Computed values

beta-palladium chloride by RPBE//rev-vdW-DF2 (remark: not checked against measurements; counts from a falsely ferromagnetic state of an element; has imaginary modes) -> harmonic free energy of formation at 200 °C (from solid Pd and Cl2 gas at 1 bar) -0.156 eV/atom, harmonic free energy of formation at 300 °C (from solid Pd and Cl2 gas at 1 bar) -0.102 eV/atom, harmonic free energy of formation at 400 °C (from solid Pd and Cl2 gas at 1 bar) -0.049 eV/atom
bare, unpassivated (10-10) GaN, O atom (in ClMoO2; bonded to Mo, and to Ga of the surface) of the adsorbed product of the step MoO2Cl2 → MoO2Cl* + Cl*, θ = 1.01 nm⁻² by r²SCAN on r²SCAN+rVV10 geometries (remark: the product may have lower forms) -> Bader charge of O (ground state) -0.97 e
gas-phase DEA reaction AsHCl2 + e⁻ → AsCl2⁻ + H by PBE0-D3(BJ)//ωB97X-D3(BJ) (remark: not checked against measurements; a ground state's spin is unsure) -> thermochemical threshold energy at 0 K 0.99 eV
OH-terminated α-quartz SiO2(0001) (geminal silanols, 9.7 OH/nm²), etch step (*O)2SiF2 + NH3(g) → (*O)SiF2(NH2) + *OH (NH3 breaking the Si-O back bond), 1.44 nm² surface cell by transition-state theory on rev-vdW-DF2//r²SCAN+rVV10 (remark: r2SCAN+rVV10 missed its lab check on barriers; a higher saddle may lie on the way) -> log10 of the rate of crossing the barrier in s⁻¹ (from the gas at 1 Torr, per free site, 250 °C) -7.5, log10 of the rate of crossing the barrier in s⁻¹ (from the gas at 1 Torr, per free site, 600 °C) -4.0, log10 of the rate constant of crossing the barrier in s⁻¹ (from the adsorbed state, 25 °C) -16.1, log10 of the rate constant of crossing the barrier in s⁻¹ (from the adsorbed state, 250 °C) -4.5, log10 of the rate constant of crossing the barrier in s⁻¹ (from the adsorbed state, 600 °C) 1.6